{"formula": "gas-phase reaction BMe2F → BMe2 + F", "xc": "a collision-limit estimate on r2SCAN-D4//PBE0-D3(BJ)", "remark": "not checked against measurements", "log10 of an upper bound on the high-pressure rate constant in s⁻¹ (200 °C)": -58.5, "log10 of an upper bound on the high-pressure rate constant in s⁻¹ (300 °C)": -45.2, "log10 of an upper bound on the high-pressure rate constant in s⁻¹ (400 °C)": -35.8}
{"formula": "gas-phase reaction Ca(OAc)2 → Ca(OAc) + OAc", "xc": "a collision-limit estimate on r2SCAN-D4//PBE0-D3(BJ)", "remark": "not checked against measurements", "log10 of an upper bound on the high-pressure rate constant in s⁻¹ (200 °C)": -37.9, "log10 of an upper bound on the high-pressure rate constant in s⁻¹ (300 °C)": -27.9, "log10 of an upper bound on the high-pressure rate constant in s⁻¹ (400 °C)": -20.8}
{"formula": "gas-phase reaction Be(NMe2)2 → Be(NMe2) + NMe2", "xc": "a collision-limit estimate on ωB97M(2)//PBE0-D3(BJ)", "remark": "not checked against measurements", "log10 of an upper bound on the high-pressure rate constant in s⁻¹ (200 °C)": -26.9, "log10 of an upper bound on the high-pressure rate constant in s⁻¹ (300 °C)": -18.8, "log10 of an upper bound on the high-pressure rate constant in s⁻¹ (400 °C)": -13.0}
{"formula": "gas-phase reaction Zr(GeH3)(NMe2)3 → Zr(NMe2)3 + GeH3", "xc": "a collision-limit estimate on PBE0-D3(BJ)", "remark": "not checked against measurements", "log10 of an upper bound on the high-pressure rate constant in s⁻¹ (200 °C)": -12.1, "log10 of an upper bound on the high-pressure rate constant in s⁻¹ (300 °C)": -6.8, "log10 of an upper bound on the high-pressure rate constant in s⁻¹ (400 °C)": -3.0}
{"formula": "gas-phase reaction Al(mmp)3 → Al(mmp)2 + mmp", "case": "mmp: 1-methoxy-2-methyl-2-propoxo", "xc": "a collision-limit estimate on r2SCAN-D4//PBE0-D3(BJ)", "remark": "not checked against measurements", "log10 of an upper bound on the high-pressure rate constant in s⁻¹ (200 °C)": -32.0, "log10 of an upper bound on the high-pressure rate constant in s⁻¹ (300 °C)": -22.6, "log10 of an upper bound on the high-pressure rate constant in s⁻¹ (400 °C)": -16.1}
{"formula": "gas-phase reaction Ga(iPr-fmd)3 → Ga(iPr-fmd)2 + iPr-fmd", "case": "iPr-fmd: N,N'-diisopropylformamidinato", "xc": "a collision-limit estimate on r2SCAN-D4//PBE0-D3(BJ)", "remark": "not checked against measurements", "log10 of an upper bound on the high-pressure rate constant in s⁻¹ (200 °C)": -14.5, "log10 of an upper bound on the high-pressure rate constant in s⁻¹ (300 °C)": -8.0, "log10 of an upper bound on the high-pressure rate constant in s⁻¹ (400 °C)": -3.5}
{"formula": "gas-phase reaction Mo(NH2)4 → Mo(NH2)3 + NH2", "xc": "a collision-limit estimate on r2SCAN-D4//PBE0-D3(BJ)", "remark": "not checked against measurements", "log10 of an upper bound on the high-pressure rate constant in s⁻¹ (200 °C)": -11.0, "log10 of an upper bound on the high-pressure rate constant in s⁻¹ (300 °C)": -5.7, "log10 of an upper bound on the high-pressure rate constant in s⁻¹ (400 °C)": -1.9}
{"formula": "the gas-phase reaction Zn(allyl)Me → ZnMe + allyl", "xc": "a collision-limit estimate on ωB97M-V//PBE0-D3(BJ)", "remark": "not checked against measurements", "log10 of an upper bound on the high-pressure rate constant in s⁻¹ (200 °C)": -9.0, "log10 of an upper bound on the high-pressure rate constant in s⁻¹ (300 °C)": -4.4, "log10 of an upper bound on the high-pressure rate constant in s⁻¹ (400 °C)": -1.1}
{"formula": "gas-phase reaction GaH3(OH2) → GaH3 + H2O", "xc": "a collision-limit estimate on r2SCAN-D4//PBE0-D3(BJ)", "remark": "not checked against measurements", "log10 of an upper bound on the high-pressure rate constant in s⁻¹ (200 °C)": 9.9, "log10 of an upper bound on the high-pressure rate constant in s⁻¹ (300 °C)": 10.8, "log10 of an upper bound on the high-pressure rate constant in s⁻¹ (400 °C)": 11.5}
{"formula": "gas-phase reaction CH3Br → CH2Br + H", "xc": "a collision-limit estimate on ωB97M(2)//PBE0-D3(BJ)", "remark": "not checked against measurements", "log10 of an upper bound on the high-pressure rate constant in s⁻¹ (200 °C)": -29.2, "log10 of an upper bound on the high-pressure rate constant in s⁻¹ (300 °C)": -21.0, "log10 of an upper bound on the high-pressure rate constant in s⁻¹ (400 °C)": -15.2}
{"formula": "gas-phase reaction Mo(C2H4)(CO)5 → Mo(C2H4)(CO)4 + CO", "xc": "a collision-limit estimate on CCSD(T)//PBE0-D3(BJ)", "remark": "not checked against measurements", "log10 of an upper bound on the high-pressure rate constant in s⁻¹ (200 °C)": 2.7, "log10 of an upper bound on the high-pressure rate constant in s⁻¹ (300 °C)": 5.4, "log10 of an upper bound on the high-pressure rate constant in s⁻¹ (400 °C)": 7.3}
{"formula": "gas-phase reaction TaCl2(NH2)3 → TaCl2(NH2)2 + NH2", "xc": "a collision-limit estimate on CCSD(T)//PBE0-D3(BJ)", "remark": "not checked against measurements", "log10 of an upper bound on the high-pressure rate constant in s⁻¹ (200 °C)": -19.9, "log10 of an upper bound on the high-pressure rate constant in s⁻¹ (300 °C)": -13.1, "log10 of an upper bound on the high-pressure rate constant in s⁻¹ (400 °C)": -8.4}
{"formula": "gas-phase reaction ZnMe(SiH3) → ZnMe + SiH3", "xc": "a collision-limit estimate on ωB97M-V//PBE0-D3(BJ)", "remark": "not checked against measurements", "log10 of an upper bound on the high-pressure rate constant in s⁻¹ (200 °C)": -15.0, "log10 of an upper bound on the high-pressure rate constant in s⁻¹ (300 °C)": -9.4, "log10 of an upper bound on the high-pressure rate constant in s⁻¹ (400 °C)": -5.4}
{"formula": "gas-phase reaction SiCl(NH2)3 → SiCl(NH2)2 + NH2", "xc": "a collision-limit estimate on ωB97M(2)//PBE0-D3(BJ)", "remark": "not checked against measurements", "log10 of an upper bound on the high-pressure rate constant in s⁻¹ (200 °C)": -33.2, "log10 of an upper bound on the high-pressure rate constant in s⁻¹ (300 °C)": -24.1, "log10 of an upper bound on the high-pressure rate constant in s⁻¹ (400 °C)": -17.7}
{"formula": "gas-phase reaction WF5Br → WF5 + Br", "xc": "a collision-limit estimate on ωB97M(2)//PBE0-D3(BJ)", "remark": "not checked against measurements", "log10 of an upper bound on the high-pressure rate constant in s⁻¹ (200 °C)": -10.0, "log10 of an upper bound on the high-pressure rate constant in s⁻¹ (300 °C)": -5.2, "log10 of an upper bound on the high-pressure rate constant in s⁻¹ (400 °C)": -1.8}
{"formula": "gas-phase reaction Sr(nacnac)2 → Sr(nacnac) + nacnac", "case": "nacnac: N,N'-dimethyl-2,4-pentanediiminato", "xc": "a collision-limit estimate on ωB97M-V//PBE0-D3(BJ)", "remark": "not checked against measurements", "log10 of an upper bound on the high-pressure rate constant in s⁻¹ (200 °C)": -23.1, "log10 of an upper bound on the high-pressure rate constant in s⁻¹ (300 °C)": -15.5, "log10 of an upper bound on the high-pressure rate constant in s⁻¹ (400 °C)": -10.1}